Simulation summary

w-Al0.75Sc0.25N:Ga with Ga at 8.33% of cation sites, fully relaxed, single Al32Sc12Ga4N48 SQS, single domain
functional: DFT (LDA)
remark: the same calculation in r2SCAN+rVV10 missed its lab check
piezoelectric constant d33: 16.8 pm/V
piezoelectric constant d31: -6.3 pm/V
piezoelectric constant d15: -3.0 pm/V
piezoelectric constant d33,f of a clamped film (along c): 9.72 pm/V